C12H30IKN6O6 (R-3) was studied in r2SCAN+rVV10, where its mean Bader basin volume V_Bader of K equals 19.4 Å³, its mean Bader basin volume V_Bader of C equals 6.1 Å³, its mean Bader basin volume V_Bader of O equals 15.2 Å³, its mean Bader basin volume V_Bader of N equals 14.4 Å³, its mean Bader basin volume V_Bader of H equals 5.0 Å³ and its mean Bader basin volume V_Bader of I equals 56.3 Å³.
Within r2SCAN meta-GGA, the Ca-Mg-Al compound CaMgAl (Amm2) is found to have a mean Bader basin volume V_Bader of Ca of 16.2 Å³, a mean Bader basin volume V_Bader of Mg of 15.2 Å³ and a mean Bader basin volume V_Bader of Al of 40.7 Å³.
Within r2SCAN+rVV10, Cd2GeS4 (I-42m) is found to have a mean Bader basin volume V_Bader of Cd of 20.1 Å³, a mean Bader basin volume V_Bader of Ge of 12.9 Å³ and a mean Bader basin volume V_Bader of S of 30.0 Å³.
Within r2SCAN meta-GGA, hilgardite-type Pb2B5O9I is found to have a mean Bader basin volume V_Bader of Pb of 22.5 Å³, a mean Bader basin volume V_Bader of B of 1.3 Å³, a mean Bader basin volume V_Bader of O of 14.0 Å³ and a mean Bader basin volume V_Bader of I of 41.3 Å³.
C18H16N6 (P21/c) was studied in r2SCAN+rVV10, where its mean Bader basin volume V_Bader of C equals 10.1 Å³, its mean Bader basin volume V_Bader of H equals 6.0 Å³ and its mean Bader basin volume V_Bader of N equals 14.3 Å³.
the Ba-Au-Zn-Bi compound Ba2Au4Zn3Bi (P-4m2) was studied in r2SCAN meta-GGA, where its mean Bader basin volume V_Bader of Ba equals 26.2 Å³, its mean Bader basin volume V_Bader of Au equals 27.8 Å³, its mean Bader basin volume V_Bader of Zn equals 16.5 Å³ and its mean Bader basin volume V_Bader of Bi equals 28.5 Å³.
Within r2SCAN+rVV10, C6H8Cl8N4Pt (Pnnm) is found to have a mean Bader basin volume V_Bader of Pt of 14.2 Å³, a mean Bader basin volume V_Bader of C of 9.4 Å³, a mean Bader basin volume V_Bader of N of 13.1 Å³, a mean Bader basin volume V_Bader of H of 4.3 Å³ and a mean Bader basin volume V_Bader of Cl of 29.0 Å³.
the yttrium iridium iodide Y3IrI3 (P21/m) was studied in r2SCAN+rVV10, where its mean Bader basin volume V_Bader of Y equals 17.0 Å³, its mean Bader basin volume V_Bader of Ir equals 34.8 Å³ and its mean Bader basin volume V_Bader of I equals 45.5 Å³.